First-principles data

When [TiCl(H2O)5]3+ in water (octahedral, singlet) is calculated with ωB97M-V/SMD//B3LYP-D4 with no outer waters, the highest occupied MO energy is -12.361 eV, the LUMO energy (may be a diffuse state) is -2.762 eV, the continuum solvation energy is -1995.5 kJ/mol and the dipole moment relative to the centre of mass is 14.67 D.

We ran ωB97M-V/SMD//B3LYP-D4 with no outer waters on Cr(CH3N5)(OH)(H2O)4²⁺ (aq) (octahedral, quartet, ligand bound by 1 ring N, protonated at ring N; ligand, in any protonation state: 5-aminotetrazolate) and found that its highest occupied MO energy is -9.727 eV, its LUMO energy (may be a diffuse state) is 0.177 eV, its continuum solvation energy is -889.3 kJ/mol and its dipole moment relative to the centre of mass is 11.00 D.

We ran ωB97M-V/SMD//B3LYP-D4 with no outer waters on aqueous [Ni(CO3)(H2O)4] (distorted octahedral, triplet, ligand bound by 2 O; ligand, in any protonation state: carbonate) and found that its highest occupied MO energy is -8.958 eV, its LUMO energy (may be a diffuse state) is 0.557 eV, its continuum solvation energy is -303.2 kJ/mol and its magnitude of the dipole moment is 20.48 D.

We ran ωB97M-V/SMD//B3LYP-D4 with no outer waters on [Hf(C6H4O2)(OH)4]²⁻(aq) (octahedral, singlet, ligand bound by 2 phenolic O; ligand, in any protonation state: catecholate) and found that its highest occupied MO energy is -7.249 eV, its LUMO energy (may be a diffuse state) is 0.909 eV, its continuum solvation energy is -805.2 kJ/mol and its dipole moment relative to the centre of mass is 5.55 D.

We ran ωB97M-V/SMD//B3LYP-D4 with no outer waters on [Fe(C2O4)(OH)(H2O)3](aq) (octahedral, sextet, ligand bound by 2 carboxyl O; ligand, in any protonation state: oxalate) and found that its highest occupied MO energy is -9.982 eV, its LUMO energy (may be a diffuse state) is -1.034 eV, its continuum solvation energy is -267.7 kJ/mol and its magnitude of the dipole moment is 22.82 D.

When aqueous-phase [PtCl3(OH)2(H2O)]− (octahedral, singlet) is calculated with ωB97M-V/SMD//B3LYP-D4 with no outer waters (remark: a species may have a lower form), the highest occupied MO energy is -9.798 eV, the LUMO energy (may be a diffuse state) is -0.818 eV, the continuum solvation energy is -275.5 kJ/mol and the dipole moment relative to the centre of mass is 9.21 D.

We ran ωB97M-V/SMD//B3LYP-D4 with no outer waters on [Ce(NH3)(OH)(H2O)7]3+ in water (capped square antiprismatic, singlet) and found that its highest occupied MO energy is -11.735 eV, its LUMO energy (may be a diffuse state) is -2.268 eV, its continuum solvation energy is -1824.6 kJ/mol and its dipole moment relative to the centre of mass is 10.15 D.

When [AlF6]3- in aqueous media (octahedral, singlet) is calculated with ωB97M-V/SMD//B3LYP-D4 with no outer waters, the highest occupied MO energy is -10.406 eV, the LUMO energy (may be a diffuse state) is 1.109 eV, the continuum solvation energy is -1957.1 kJ/mol and the dipole moment relative to the centre of mass is 0.00 D.

We ran ωB97M-V/SMD//B3LYP-D4 with no outer waters on Pd(NH3)(H2O)3²⁺ (aq) (square planar, singlet) and found that its highest occupied MO energy is -10.784 eV, its LUMO energy (may be a diffuse state) is -0.739 eV, its continuum solvation energy is -942.7 kJ/mol and its dipole moment relative to the centre of mass is 2.95 D.

We ran ωB97M-V/SMD//B3LYP-D4 with no outer waters on aqueous [Ga(C3H2O4)(H2O)4]⁺ (octahedral, singlet, ligand bound by 2 carboxyl O; ligand, in any protonation state: malonate) and found that its highest occupied MO energy is -10.176 eV, its LUMO energy (may be a diffuse state) is 0.309 eV, its continuum solvation energy is -585.0 kJ/mol and its dipole moment relative to the centre of mass is 27.47 D.

We ran ωB97M-V/SMD//B3LYP-D4 with no outer waters on [Cd(NH2OH)(OH)(H2O)4]⁺ dissolved in water (octahedral, singlet, ligand bound by 1 amine N, protonated at O on N; ligand, in any protonation state: hydroxylamine) and found that its highest occupied MO energy is -9.794 eV, its LUMO energy (may be a diffuse state) is 0.396 eV, its continuum solvation energy is -387.2 kJ/mol and its dipole moment relative to the centre of mass is 15.29 D.

We ran ωB97M-V/SMD//B3LYP-D4 with no outer waters on [Fe(C6H5O7)(H2O)3](aq) (octahedral, sextet, ligand bound by 1 alcohol O and 2 carboxyl O, protonated at carboxyl O; ligand, in any protonation state: citrate) and found that its highest occupied MO energy is -9.772 eV, its LUMO energy (may be a diffuse state) is -1.133 eV, its continuum solvation energy is -311.6 kJ/mol and its magnitude of the dipole moment is 25.13 D.

When [ZnF(H2O)5]⁺ dissolved in water (octahedral, singlet) is calculated with ωB97M-V/SMD//B3LYP-D4 with no outer waters, the highest occupied MO energy is -11.360 eV, the LUMO energy (may be a diffuse state) is 0.461 eV, the continuum solvation energy is -384.6 kJ/mol and the dipole moment relative to the centre of mass is 11.50 D.

We ran ωB97M-V/SMD//B3LYP-D4 with no outer waters on aqueous [Ag(NH3)3]⁺ (distorted T-shaped, singlet) and found that its highest occupied MO energy is -8.974 eV, its LUMO energy (may be a diffuse state) is 0.741 eV, its continuum solvation energy is -214.6 kJ/mol and its dipole moment relative to the centre of mass is 1.23 D.

When aqueous-phase [MoF6]− (octahedral, doublet) is calculated with ωB97M-V/SMD//B3LYP-D4 with no outer waters, the highest occupied MO energy is -9.486 eV, the LUMO energy (may be a diffuse state) is -1.650 eV, the continuum solvation energy is -190.7 kJ/mol and the dipole moment relative to the centre of mass is 0.00 D.

We ran ωB97M-V/SMD//B3LYP-D4 with no outer waters on [MnF3(OH)]²⁻(aq) (tetrahedral, sextet) and found that its highest occupied MO energy is -8.269 eV, its LUMO energy (may be a diffuse state) is 0.925 eV, its continuum solvation energy is -889.5 kJ/mol and its dipole moment relative to the centre of mass is 2.23 D.